DFT results

Q: What does DFT (r2SCAN) give for SrNi2Ga2 (space group I4/mmm)?
A: The real part of the relative permittivity at 633 nm is -5.4 and the optical dielectric constant (imaginary part, 633 nm) is 11.